Calculated properties

SrCo₂O₃ (space group Cmmm, orthorhombic), +2.25% shear, axes [001] and [010]; DFT (r2SCAN); nearest-neighbor distance averaged over all atoms: 1.982 Å; d_min(Sr–first shell): 2.626 Å; first-shell Sr bond distance (max.): 2.681 Å
ordered YP₀.₂As₀.₈ (space group Immm, orthorhombic), using the La₅PAs₄ cell parameters; DFT (r2SCAN); nearest-neighbor distance averaged over all atoms: 3.069 Å; Y-site bond length averaged over the 6 nearest neighbours: 3.086 Å
PZO (space group P4mm, tetragonal), using the PbSnO₃ cell parameters; DFT (r2SCAN); nearest-neighbor distance averaged over all atoms: 2.121 Å; Zr-site bond length averaged over the 6 nearest neighbours: 2.063 Å
AsTe₂ (space group R3̄m, rhombohedral), using the AsSe₂ cell parameters; r2SCAN+D3(BJ); nearest-neighbor distance averaged over all atoms: 2.764 Å; Te-site bond length averaged over the 3 nearest neighbours: 2.764 Å
thortveitite-type In2Ge2O7 (space group C2/m), +1.5% shear strain between [001] and [010]; hybrid DFT (HSE06); nearest-neighbor distance averaged over all atoms: 1.810 Å; d_min(Ge–first shell): 1.721 Å; first-shell Ge bond distance (max.): 1.754 Å
3R-tantalum(IV) sulfide, [11̄00] axis strained by +1%, remaining dimensions unchanged; r2SCAN+D3(BJ); nearest-neighbor distance averaged over all atoms: 2.468 Å; d_min(S–first shell): 2.467 Å; first-shell S bond distance (max.): 2.477 Å
WNi4Al3 (space group I4/mmm), on the lattice of WRu4Al3; DFT (r2SCAN); nearest-neighbor distance averaged over all atoms: 2.574 Å; Ni-site bond length averaged over the 8 nearest neighbours: 2.610 Å
K₂SrCdSb₂ (space group P4̄m2, tetragonal), using the Rb₂SrCdSb₂ cell parameters; hybrid DFT (HSE06); nearest-neighbor distance averaged over all atoms: 3.387 Å; K-site bond length averaged over the 9 nearest neighbours: 3.950 Å
Ga₂Sb₄N₃P₃ (space group P3m1, trigonal), using the Ga₂Al₄N₃P₃ cell parameters; DFT (r2SCAN); nearest-neighbor distance averaged over all atoms: 2.142 Å; mean first-shell distance ⟨R⟩ for the Sb site: 2.267 Å
Ba₃Au₂Zn₂P₄ (space group P3̄m1, trigonal), (0001)-plane biaxial strain: -3%, cell clamped out of plane; DFT (r2SCAN); nearest-neighbor distance averaged over all atoms: 2.657 Å; d_min(Ba–first shell): 3.177 Å; first-shell Ba bond distance (max.): 3.622 Å
TiHf₂TaSi₄ (space group Pmmm, orthorhombic), [100] axis strained by +1.5%, remaining dimensions unchanged; DFT (r2SCAN); nearest-neighbor distance averaged over all atoms: 2.641 Å; d_min(Hf–first shell): 2.709 Å; first-shell Hf bond distance (max.): 3.042 Å
ordered GeSe₀.₂₅Te₀.₇₅ (space group Cm, monoclinic), (001)-plane biaxial strain: -3.6%, cell clamped out of plane; hybrid DFT (HSE06); nearest-neighbor distance averaged over all atoms: 2.708 Å; d_min(Se–first shell): 2.612 Å